Computed values

Calculations on the initial uptake of (1-ethyl-1,4-cyclohexadiene)(ethylbenzene)ruthenium after the inhibitor butanethiol (100 Pa; a layer with a one-molecule gap in each cell wherever it stays) on bare TiN(100) versus amorphous SiO2 with 4.1 OH per nm² (precursor at 10 Pa) with transition-state theory on optB88-vdW//r²SCAN+rVV10 (no better than guessing on published processes) (remark: r2SCAN+rVV10 missed its lab check on sticking probabilities; first steps on ideal surfaces, not a film's selectivity; one patch of a glass that a learned potential made; the reference surface relaxed to a lower form; the slab has a lower form; this approach missed its lab check on selectivity; uptake on SiO2 is rough; uptake on TiN(100) may be too low) yield a log10 of the uptake rate on TiN(100) over that on SiO2 (150 °C) of -47.5.